compound & space group & theory & average volume per atom [Å3/atom] \\
\hline
Na2Cr2SiSe6 & C2/m & r²SCAN & 22.1 \\